| Compound | Symmetry | System | Functional | Result |
|---|---|---|---|---|
| Sc4Ru2ZnGa | P4/mmm | (113) surface | r²SCAN | surface energy 1.67 J/m^2 |
| LaBi7Se12 | P21/m, #11 | - | r2SCAN+rVV10 | Wulff-shape surface energy Σγ_hkl A_hkl/ΣA_hkl 0.40 J/m^2; area fraction of the dominant facet family in the Wulff shape 40 %; flatness of the equilibrium crystal shape 1.6; elongation of the Wulff shape 1.18; Wulff shape sphericity Ψ 0.87; formation energy E_f of 5 nm NPs -0.558 eV atom⁻¹ |